Within PBEsol+U, orthorhombic Nb2MoO8 [No. 35] is found to have a hole eff. mass (directional harmonic avg.) of 2.258 m_e. monoclinic C3H3BrN2O3 [No. 11] (+1% biaxial strain parallel to (001)) was studied in DFT-LDA (remark: doubtful), where its hole eff. mass (directional harmonic avg.) equals 2.957 m_e. Within vdW-DF2, trigonal HfW2S8 [No. 164] (remark: doubtful) is found to have a hole eff. mass (directional harmonic avg.) of 1.516 m_e. tetragonal ZrSiSe4 [No. 141] was studied in WC, where its hole eff. mass (directional harmonic avg.) equals 0.903 m_e. In4AlP2Sb3 [C2] (+1.8% shear strain between [001] and [010]) was studied in r2SCAN meta-GGA, where its hole eff. mass (directional harmonic avg.) equals 0.115 m_e, its energy relative to the unstrained structure equals 1.129 meV/atom and its shear stress component equals 0.673 GPa. Within EV93, rhombohedral CdAl2O4 [No. 160] is found to have a hole eff. mass (directional harmonic avg.) of 4.745 m_e. PbZn4Se5 [I-4m2] was studied in MS0, where its hole eff. mass (directional harmonic avg.) equals 0.299 m_e. Within DFT-LDA, tetragonal CuGa2PS2 [No. 119] is found to have a hole eff. mass (directional harmonic avg.) of 0.235 m_e, a VRH shear modulus G of 44.39 GPa, an aggregate Young's modulus Y (VRH) of 114.8 GPa, an elastic constant C11 of 164.6 GPa and an elastic constant C12 of 40.64 GPa. orthorhombic CdZnSnO4 [No. 51] (-3% strain along [001], no Poisson relaxation) was studied in DFT (PBEsol) (remark: doubtful), where its hole eff. mass (directional harmonic avg.) equals 2.715 m_e. rosiaite-type PbSb2O6 (-0.75% [1-100] uniaxial strain) was studied in DFT (PBEsol), where its hole eff. mass (directional harmonic avg.) equals 0.669 m_e, its energy relative to the unstrained structure equals 0.422 meV/atom and its tension-positive uniaxial stress equals -1.128 GPa. Within HSE06 hybrid DFT, RbCdInCl6 [P312] (remark: doubtful) is found to have a hole eff. mass (directional harmonic avg.) of 6.334 m_e. Within r2SCAN meta-GGA, rhombohedral ScZn3AlO6 [No. 160] (3 GPa) is found to have a hole eff. mass (directional harmonic avg.) of 1.202 m_e.